{"compound": "Fe3V4W", "space_group": "Im-3m, no. 229", "method": "PBEsol+SOC", "magnetic moment [μB per atom]": 0.23}
{"compound": "AlB2InP4", "space_group": "Pmm2, no. 25", "system": "at 2.5 GPa", "method": "PBEsol", "volume [Å³ per atom]": 16.2}
{"compound": "Ba3Br4SrTe2", "space_group": "Pm, no. 6", "method": "r2SCAN+D3(BJ)", "formation energy [eV per atom]": -2.40}
{"compound": "AlCuNb2", "space_group": "I4/mmm, no. 139", "method": "PBEsol", "elastic constant C13 [GPa]": 148.8, "elastic constant C33 [GPa]": 195.3, "elastic constant C44 [GPa]": 124.9, "Drude plasma energy (mean over directions) [eV]": 5.369, "Drude plasma energy (in the basal plane) [eV]": 6.224, "Drude plasma energy (along c) [eV]": 3.003}
{"compound": "SrZnInSi2", "space_group": "Imm2", "method": "rSCAN", "calculated band gap [eV]": 0.00}
{"compound": "Al4As3GaN2", "space_group": "R3m, no. 160", "method": "r²SCAN", "density [g/cm³]": 4.053, "mean distance to the nearest neighbour [Å]": 2.127, "lattice constant a [Å]": 3.666, "lattice constant c [Å]": 45.46, "mean distance from the N site to its 4 nearest neighbours [Å]": 2.105}
{"compound": "CaGaIr2Y", "space_group": "Imm2, no. 44", "method": "HISS", "density of states within about 0.2 eV of the Fermi level [states/eV per atom]": 0.391, "shear modulus (Hill average) [GPa]": 48.35, "Young's modulus (Hill average) [GPa]": 127.5, "Poisson's ratio (Hill average)": 0.319, "longitudinal speed of sound in a polycrystal [km/s]": 4.336, "transverse speed of sound in a polycrystal [km/s]": 2.237}
{"compound": "GaPSr", "space_group": "P4/nmm, no. 129", "method": "r²SCAN", "density [g/cm³]": 3.828, "mean distance to the nearest neighbour [Å]": 2.517, "lattice constant a [Å]": 4.325, "lattice constant c [Å]": 8.733, "mean distance from the Sr site to its 5 nearest neighbours [Å]": 3.067}